Computed values

| formula | space group | method | theoretical band gap E<sub>g</sub> [eV] |
|---|---|---|---|
| Cd<sub>3</sub>SSe<sub>2</sub> | P3m1 | evGW0@r2SCAN | 1.6 |